{"formula": "layer of atomic N on the Si-terminated hexagonal MoSi2(10-11) surface", "case": "9.8 N atoms/nm²", "xc": "RPBE on rescaled rev-vdW-DF2 geometries", "remark": "the same calculation in rev-vdW-DF2 missed its lab check on pure metals; the layer reconstructs the surface, and other reconstructions may be lower", "integral adsorption energy per N atom relative to gaseous NH3 − 3/2 H2, negative if exothermic [eV]": 0.47}
{"formula": "gas-phase proton-transfer reaction SiHCl3 + HBr → SiBrCl3 + H2", "xc": "ωB97X-D3(BJ)", "distance between the newly bonded Si and Br atoms in the first product [angstrom]": 2.18, "Si-Br Mayer BO (bond formed, product 1)": 1.25, "partial atomic charge (Hirshfeld) on Si in product 1 [e]": 0.32, "second-product H–H separation for the newly formed bond [angstrom]": 0.76, "MBO of the newly formed H–H bond in the second product": 1.00}
{"formula": "PtAl2", "sg": "Fm-3m, No. 225", "case": "O trapped at a vacancy of Pt, O next to 3 Al", "xc": "RPBE on rescaled r2SCAN geometries", "remark": "not checked against measurements; the lowest interstitial has a host atom off its site, which may take a high barrier to reach; in the undisturbed crystal it would dissolve less, bind to vacancies more strongly and perhaps move faster", "interstitial O–vacancy binding energy without zero-point correction (positive = attractive) [eV]": 1.69, "trapping energy of interstitial oxygen at the vacancy (positive if trapping is favourable, including r2SCAN zero-point energy) [eV]": 1.70}
{"formula": "InMe3 adsorbed on AlN(10-10), with one NH2 on each top Al and one H on each top N", "case": "coverage 1.08 per nm², intact", "xc": "r2SCAN+rVV10", "E_def,surf [eV]": 0.42, "deformation energy of the adsorbate [eV]": 0.17, "E_int between the deformed adsorbate and surface [eV]": -1.66, "change in nonlocal dispersion energy on adsorption [eV]": -0.40}
{"formula": "bare monoclinic ZrO2(-111)", "case": "C atom (in C4H9S; bonded to 2 H, C and S) of reacted BuSH (split into C4H9S (on Zr) and H (on O)), coverage 0.75 per nm²", "xc": "PBEsol ΔSCF on r2SCAN+rVV10 geometries", "remark": "its lab check passed, but had no case like this; other products may be lower", "C 1s BE (vs. E_vac of the adsorbate-free surface, one-point calibration to experiment) [eV]": 289.97}
{"formula": "hydroxylated wurtzite ZnO(0001), with 5.6 bridging OH per nm²", "case": "C atom (bonded to 3 H and Si; one of 3 alike) of intact adsorbed SiMe3(NMe2), coverage 0.92 per nm²", "xc": "HSE06 ΔSCF on r2SCAN+rVV10 geometries", "remark": "its lab check passed, but had no case like this; the slab has an unscreened polarization field; the slab's own field lowers the top's lines by roughly 0.2 eV against the substrate's; a bond of the surface opens", "C 1s BE (vs. E_vac of the adsorbate-free surface, one-point calibration to experiment) [eV]": 288.45}
{"formula": "amorphous In-Ga oxide (In:Ga = 1:5)", "case": "O atom (bonded to 3 Ga; 2.66 Å from the defect) at interstitial H (charge -1; as H on metal; nearest metals Ga at 1.5 Å, Ga at 3.0 Å, Ga at 3.0 Å, Ga at 3.2 Å and Ga at 3.3 Å)", "xc": "HSE06 on r2SCAN geometries", "remark": "such values missed their lab check; a learned potential made the glass; usually not the lowest form at this charge", "¹⁷O quadrupole coupling C_Q (eQV_zz/h) [MHz]": 7.33}
{"formula": "amorphous oxide with a metal composition of In:Ga:Zn = 1:3:2", "case": "O atom (bonded to 1 In and 2 Zn; to 1 In, 1 Ga and 1 Zn without the defect; 2.55 Å from the defect) at an O vacancy (charge +2; the missing O was bonded to 1 In, 1 Ga and 2 Zn; nearest metals Ga at 2.0 Å, Zn at 2.1 Å, Zn at 2.5 Å, In at 2.7 Å and Ga at 3.5 Å)", "xc": "HSE06 on r2SCAN geometries", "remark": "such values missed their lab check; a learned potential made the glass; includes a lasting rearrangement of the glass; the sign means little, as η is near 1", "¹⁷O quadrupole coupling C_Q (eQV_zz/h) [MHz]": -1.03}
{"formula": "rocksalt-structured AlN with 16.7% of its cation sites taken by Ca and 16.7% by Sn", "case": "stress-free, one quasi-random Al32Ca8Sn8N48 cell", "xc": "r2SCAN+rVV10", "remark": "the same calculation in HSE06 missed its lab check", "calculated E_gap (counting any defect levels) [eV]": 2.22}
{"formula": "the aqueous cleavage of the Si-O bond of Si(OSi(OH)3)(OH)2-OSi(OH)3 (a cluster model of SiO2) by water (helped by H3PO4)", "case": "3 further explicit waters, etchant at 1 mol/L, associative path", "xc": "PBE0-D3(BJ)/SMD//B3LYP-D4", "remark": "this method missed its lab check; the change with temperature is unreliable", "log10 of the per-bond transition state theory rate in s⁻¹ at 80 °C in 1 M etchant": 0.9, "log10 of the per-bond transition state theory rate in s⁻¹ at 160 °C in 1 M etchant": 0.6}
{"formula": "gas-phase proton-transfer reaction RuF5 + CH3CH2OH → Ru(CH3CH2O)F4 + HF", "xc": "PW6B95-D3(BJ)//ωB97X-D3(BJ)", "remark": "the same calculation in ωB97M-V missed its lab check on transition metals' reaction enthalpies", "reaction enthalpy ΔH_r (298 K) [kJ/mol]": -80.7}
{"formula": "fluorinated m-HfO2(-111) slab with F coverage of 18.3 nm⁻²", "case": "recoil ejection of HfF from the surface, kick along the outward normal to the group HfF as a whole with ligands that it shared with its neighbours, which has 3 Hf-O, 3 Hf-F and 1 F-Hf bonds to the surface and whose Hf lies 2.23 Å below the highest atom, 1.31 nm² cell at 0 K", "xc": "PBEsol on r2SCAN geometries", "remark": "not checked against measurements", "frozen-geometry removal energy E_rem of neutral HfF [eV]": 19.13}
{"formula": "diamond (C)", "case": "N_C center, net spin 1 μB at charge 0 and 0 μB at charge -1", "xc": "r2SCAN meta-GGA", "remark": "such values missed their lab check", "E(q = 0, R_eq of q = -1) − E(q = 0, R_eq of q = 0) [eV]": 0.27, "Huang–Rhys factor S for relaxation in charge state 0 from the geometry of charge state -1": 3.0, "effective vibrational energy ħΩ of the charge 0 state along the 0/-1 configuration coordinate [meV]": 90, "E(q = -1, R_eq of q = 0) − E(q = -1, R_eq of q = -1) [eV]": 0.26, "Huang–Rhys factor S for relaxation in charge state -1 from the geometry of charge state 0": 3.0, "effective vibrational energy ħΩ of the charge -1 state along the 0/-1 configuration coordinate [meV]": 89}
{"formula": "the reaction NH* + O* → OH* + N* on Si-terminated CoSi2(111) precovered with 9.9 N per nm²", "case": "1.12 nm² cell", "xc": "harmonic transition-state theory on rev-vdW-DF2", "remark": "this method missed its lab check on clean surfaces' barriers; the surface itself rearranges; the layer rearranges into a higher form than its reference, and a lower one may exist; an adsorbed state may be short-lived; the program warned about an electronic state; may include a further rebuilding of the surface; a lower minimum lies just before the saddle", "lg(k_f/s⁻¹) at 200 °C, site-normalised, unit coverages": 13.0, "lg(k_f/s⁻¹) at 300 °C, site-normalised, unit coverages": 13.1, "lg(k_f/s⁻¹) at 400 °C, site-normalised, unit coverages": 13.1}
{"formula": "metathesis reaction MoOF4 + SiCl4 → MoOClF3 + SiCl3F in the gas phase", "xc": "transition-state theory with Eckart tunneling on r2SCAN-D4//ωB97X-D3(BJ)", "remark": "not checked against measurements; part of the path wasn't followed, so the barrier may be higher", "log10 of the high-pressure-limit rate constant (cm³ molecule⁻¹ s⁻¹) at 100 °C": -25.3, "log10 of the high-pressure-limit rate constant (cm³ molecule⁻¹ s⁻¹) at 200 °C": -23.1, "log10 of the high-pressure-limit rate constant (cm³ molecule⁻¹ s⁻¹) at 300 °C": -21.6, "log10 of the high-pressure-limit rate constant (cm³ molecule⁻¹ s⁻¹) at 400 °C": -20.6}
{"formula": "F-43m InP host with thallium incorporated at 1.56% of the indium lattice positions (3.1×10²⁰ cm⁻³)", "case": "periodic array of neutral dopants, at the undoped r2SCAN+rVV10 lattice, site symmetry -43m", "xc": "r2SCAN meta-GGA", "remark": "not checked against measurements", "mean nearest-neighbour distance of thallium [angstrom]": 2.593, "off-site displacement of the thallium atom [angstrom]": 0.00, "average bond length of the replaced host atom before doping [angstrom]": 2.549}